Simulation summary

1. MnSO4 (space group Cmcm): r2SCAN+U conduction-band effective mass 0.56 m0
2. Sm₂Cu(SO₄)₂(TeO₃)₂ (space group No. 2): r2SCAN+U Cu spin moment magnitude (with SOC, without 4f moments) 0.75 Bohr magnetons